Calculated properties

Calculations on a (001)-oriented surface of LaBiOSeS (space group P4/nmm, #129) with r2SCAN+rVV10 yield a valence band maximum below the vacuum level of 5.45 eV. With r2SCAN meta-GGA, we obtain for a (130)-oriented surface of sodium antimonate (NaSbO3) (space group Ima2, #46) a valence band maximum below the vacuum level of 6.59 eV. With r2SCAN meta-GGA, we obtain for a (001)-oriented surface of TiTa2O7 (space group C2/m, #12) a valence band maximum below the vacuum level of 5.83 eV. Calculations on a (001)-oriented surface of silver tetraiodozincate (Ag2ZnI4) (space group I-4, #82) with r2SCAN meta-GGA yield a valence band maximum below the vacuum level of 6.33 eV. Calculations on the (20-1) surface of Tl6Se2S (space group C2/m) with r2SCAN+rVV10 yield a valence band maximum below the vacuum level of 4.13 eV. With r2SCAN meta-GGA, we obtain for a (10-1)-oriented surface of GeMoO4 (space group P2/c, #13) a valence band maximum below the vacuum level of 6.01 eV. With r2SCAN meta-GGA, we obtain for a (112)-oriented surface of Mg2Zr5O12 (space group P-1, #2) a valence band maximum below the vacuum level of 6.94 eV. With r2SCAN meta-GGA, we obtain for the (10-10) surface of Mg19P2N10Te (space group P63/mmc) a valence band maximum below the vacuum level of 4.43 eV. Calculations on the (010) surface of K2NiAs2 (space group Cmcm) (no spin) with r2SCAN meta-GGA yield a valence band maximum below the vacuum level of 1.32 eV. With r2SCAN meta-GGA, we obtain for a (11-2)-oriented surface of alpha-lithium aluminum hydride a valence band maximum below the vacuum level of 6.61 eV. Calculations on a (111)-oriented surface of Fr3ScF6 (space group Fm-3m, #225) with r2SCAN meta-GGA yield a valence band maximum below the vacuum level of 6.10 eV. With r2SCAN+rVV10, we obtain for the (20-21) surface of As2O3 (space group P321) a valence band maximum below the vacuum level of 5.72 eV. With r2SCAN meta-GGA, we obtain for the (001) surface of tetragonal LiYO2 (space group I41/amd) a valence band maximum below the vacuum level of 4.01 eV. With r2SCAN meta-GGA, we obtain for the (001) surface of K2Mg2TeO6 (space group C2/m) a valence band maximum below the vacuum level of 2.06 eV. Calculations on a (11-22)-oriented surface of strontium peroxide (SrO2) (space group P-6m2, #187) with r2SCAN meta-GGA yield a valence band maximum below the vacuum level of 3.22 eV. Calculations on a (110)-oriented surface of TeO2F2 (space group I4_1md, #109) with r2SCAN meta-GGA yield a valence band maximum below the vacuum level of 9.29 eV. With r2SCAN meta-GGA, we obtain for a (110)-oriented surface of BaMnO2 (space group I-42d, #122) a valence band maximum below the vacuum level of 2.18 eV. Calculations on a (010)-oriented surface of Cs2CaTe2 (space group Ibam, #72) with r2SCAN+rVV10 yield a valence band maximum below the vacuum level of 3.92 eV. Calculations on a (21-30)-oriented surface of CaBe5P4 (space group P6_3mc, #186) with r2SCAN meta-GGA yield a valence band maximum below the vacuum level of 4.23 eV. Calculations on the (010) surface of Rb3Cu2O5 (space group Cmcm) with r2SCAN meta-GGA yield a valence band maximum below the vacuum level of 4.04 eV. Calculations on a (21-1)-oriented surface of La2CuAlO6 (space group P2_1/c, #14) with r2SCAN+U yield a valence band maximum below the vacuum level of 6.12 eV. With r2SCAN meta-GGA, we obtain for a (011)-oriented surface of double perovskite LiNd2OsO6 (remark: 4f levels left out) a valence band maximum below the vacuum level of 3.64 eV. Calculations on a (0001)-oriented surface of Ba2La2MgIr2O12 (space group R-3, #148) with r2SCAN meta-GGA yield a valence band maximum below the vacuum level of 4.03 eV. With DFT (PBEsol), we obtain for a (0001)-oriented surface of Tl2SnS2 (space group P-3m1, #164) a valence band maximum below the vacuum level of 3.59 eV. Calculations on a (001)-oriented surface of Ag2HgSnTe4 (space group I-42m, #121) with r2SCAN+rVV10 yield a valence band maximum below the vacuum level of 5.13 eV. With r2SCAN+rVV10, we obtain for a (100)-oriented surface of MgB2C2 (space group Pnnm, #58) a valence band maximum below the vacuum level of 2.66 eV. With r2SCAN meta-GGA, we obtain for a (010)-oriented surface of Cs2SiP2 (space group Ibam, #72) a valence band maximum below the vacuum level of 1.89 eV. With r2SCAN+D4, we obtain for the (10-14) surface of AgSbSe2 (space group R-3m) a valence band maximum below the vacuum level of 4.29 eV. Calculations on the (101) surface of LiMgPO4 (space group Pnma) with r2SCAN meta-GGA yield a valence band maximum below the vacuum level of 5.83 eV. With r2SCAN meta-GGA, we obtain for a (10-14)-oriented surface of magnesium tin nitride (MgSnN2) (space group R-3m, #166) a valence band maximum below the vacuum level of 4.66 eV. With r2SCAN meta-GGA, we obtain for a (100)-oriented surface of germanium nitride (Ge3N4) (space group P-43m, #215) a valence band maximum below the vacuum level of 5.61 eV. Calculations on a (100)-oriented surface of zirconia (ZrO2) (space group C2/m, #12) with r2SCAN meta-GGA yield a valence band maximum below the vacuum level of 7.36 eV.